First-principles data

compound & space group & case & theory & remark & result \\
\hline
α-AlF$_3$(01-12) at the hexacoordinated surface site & - & reaction Al* + N2H4(g) → Al(N2H4)* at a top Al atom (originally bonded to 6 F), 1.92 nm² supercell & HSE06-D3(BJ)//r2SCAN+rVV10 & not checked against measurements; a state may be metastable & reaction energy of the ligand's uptake -2.44 eV \\
otherwise clean GaAs(001) with the α variant of the centred 4×4 reconstruction & - & reaction C2H5* → C2H5(g) (desorption of a radical) at a surface Ga atom, a neighbouring As bears nothing, the dimer is the middle one of its block, 1.28 nm² cell & RPBE//r2SCAN+rVV10 & not checked against measurements & ΔE$_{des}$ 1.33 eV \\
In-Zn-O in the amorphous phase (In:Zn at. ratio 2:1) & - & Zn atom (bonded to 4 O; 3.44 Å from the defect) at an O vacancy (charge 0; the missing O was bonded to 3 In and 1 Zn; nearest metals In at 1.7 Å, In at 2.2 Å, Zn at 2.3 Å, In at 2.7 Å and Zn at 3.4 Å) & r2SCAN & such values missed their lab check; a learned potential made the glass; it may ionize in a larger cell & electric quadrupole interaction constant C_Q(⁶⁷Zn) 26.7 MHz; η (EFG) 0.31 \\
gaseous GeCl2(PMe3) & - & name: dichloro(trimethylphosphine)germanium & binary-encounter-Bethe (BEB) theory on G0W0 levels//ωB97X-D3(BJ) & not checked against measurements & total cross section for ionization by electron impact at 10 eV 0.400 Å²; total cross section for ionization by electron impact at 12 eV 1.72 Å²; total cross section for ionization by electron impact at 15 eV 4.89 Å²; total cross section for ionization by electron impact at 20 eV 10.7 Å²; total cross section for ionization by electron impact at 30 eV 18.5 Å²; total cross section for ionization by electron impact at 50 eV 24.0 Å² \\
(10-10) surface of AlN with one NH$_2$ group bonded to each outermost aluminum and one hydrogen atom to each outermost nitrogen & - & band of the bend of NH bonded to three Al (the 4th highest in wavenumber of 4 such; one mode per cell) at the reacting site after the step N-H* + HfCl4 → N-HfCl3* + HCl, 0.9 nm² surface cell & PBEsol & not checked against measurements; the product may have lower forms & I$_{IR}$ per cell (E ⊥ surface) 4.4 km/mol \\
titanium disilicide & Fddd, no. 70 & randomly placed Ni atoms on Ti sites, 11.9 defects per 100 lattice sites, i.e. 36% of the Ti sublattice & PBEsol & - & volumetric mass density 4.51 g/cm^3; volume change relative to the perfect crystal with the same number of lattice sites (uncertainty at least 0.5 percentage points) -3.9 % \\
hydroxylated monoclinic HfO2(-111), with 2.3 terminal OH and 2.3 bridging OH per nm², after adding 3.1 HF per nm² & - & one impact of a neutral 25 eV Ar atom, 0° incidence (along the normal), aimed 0.1 Å from the top Hf atom, passing an F 0.3 Å above the top at 0.69 Å and an Hf 1.6 Å below the top at 0.10 Å, slab temperature 0 K, at the time the force on the projectile peaks & r2SCAN+rVV10 on r2SCAN geometries & not checked against measurements; one trajectory, not a mean & system potential energy measured from that of the unperturbed target and the free projectile 7.45 eV \\
bare TiO$_2$-terminated tetragonal SrTiO$_3$(001) & - & etch step *OH + *OH → *O + H2O(g) (H2O forming from OH and a neighbouring OH; once the site has reacted with 2 HF), 1.21 nm² supercell & rev-vdW-DF2//r2SCAN+rVV10 & not checked against measurements; a higher saddle may lie on the way; the initial surface may have a lower form & overall barrier height with desorption, max(E$_j$ − E$_i$) for state j after state i 1.09 eV \\
a single Co adatom on Ta(110) with Ag in a quarter of its top layer & - & - & transition-state theory on r2SCAN+rVV10 & not checked against measurements; functionals disagree on its spin; the added element's arrangement is assumed; the prefactor is assumed, and may be tenfold off & exchange rate per path with a surface atom at 25 °C 76 s⁻¹; exchange rate per path with a surface atom at 100 °C 10000 s⁻¹; exchange rate per path with a surface atom at 250 °C 2.7e+06 s⁻¹; exchange rate per path with a surface atom at 400 °C 5.9e+07 s⁻¹ \\
reaction Co(tmeda)(CH3)Cl* → Co(tmeda)Cl* + CH3* on Co(0001) & - & tmeda: tetramethylethylenediamine & harmonic transition-state theory on optB88-vdW//rev-vdW-DF2 & the same calculation in rev-vdW-DF2 missed its lab check on barriers; a pose with a barely broken bond is lower; only an estimate, as no saddle converged & log10 of the backward rate constant in site⁻¹ s⁻¹ at 300 °C and unit coverages 1.9 \\
bulk solid SnF$_4$ & I4/mmm & etch reaction SnF4(s) + 2 THF(g) → SnF4(THF)2(g) & r2SCAN+rVV10 & - & ΔE$_{rxn}$ per atom removed (overall reaction) -0.14 eV \\
cubic Y2O3 & Ia-3 & N on O's site next to interstitial H, charge +1, spin 1/2, about C1 symmetry, nucleus: Y with 5 O at 2.19 to 2.29 Å, 1 H at 2.43 Å and 1 N at 2.44 Å, 2.44 Å from the atom with the most spin & HSE06 & this charge is never the stable one; the isotropic part lacks core polarization & ⁸⁹Y HFC principal value (smallest in magnitude) -11.1 MHz; ⁸⁹Y hyperfine A-tensor eigenvalue of second-largest magnitude -11.4 MHz; ⁸⁹Y principal hyperfine coupling constant (largest in magnitude) -34.9 MHz \\
amorphous Si$_4$O$_5$N$_2$ with one added Ag atom & - & charge q = 0, average of all cells & r2SCAN+rVV10 on r2SCAN geometries & not checked against measurements; a learned potential made the glass; charge or spin leaves the guest in some cells & effective migration barrier over 10 Å, measured from the lowest site 1.92 eV \\
amorphous In-Ga oxide (In:Ga = 1:1) & - & In atom (bonded to 5 O; 2.51 Å from the defect) at interstitial H (charge +1; as a hydroxyl; nearest metals In at 2.5 Å, Ga at 2.5 Å, Ga at 2.7 Å, Ga at 3.1 Å and Ga at 3.1 Å) & HSE06 on r2SCAN geometries & such values missed their lab check, which had only other elements; a learned potential made the glass; includes a lasting rearrangement of the glass & QCC C_Q for In-115 95 MHz \\
SiH$_3$ adsorbate on Mo(321) precovered with acetylacetonate (acac) at an areal density of 1.8 nm⁻² & - & 1.67 nm² cell, acac: acetylacetonate & r2SCAN+rVV10//rev-vdW-DF2 & the same calculation in rev-vdW-DF2 missed its lab check on clean surfaces; the layer has a lower arrangement that the search missed; the clean surface's cell may differ in width & change in adsorption energy relative to the clean surface (positive = weaker binding) -0.15 eV \\
free-standing (111) slab of polar orthorhombic (Pca21) ZrO$_2$ with 6 cation layers & - & polar axis ∥ c, per 1×2 cell of 92 Å²: 2 OH⁻ on the positive face, 2 H⁺ on the negative face, 2 Y-for-Zr substitutions, 1 O vacancy, with Y in the surface cation layer at the positive end of the polarization & one-shot HSE06 on r2SCAN+rVV10 orbitals and geometries & not checked against measurements; sensitive to the arrangement of H; the k-mesh can miss a band edge & IE (positive polar face) 7.33 eV; ionization energy of the negative polar surface 7.05 eV; EA (positive polar face) 1.82 eV; electron affinity E$_{vac}$ − E$_C$ on the side with negative bound polarization charge 1.54 eV; theoretical bandgap energy (counting any surface states) 5.51 eV \\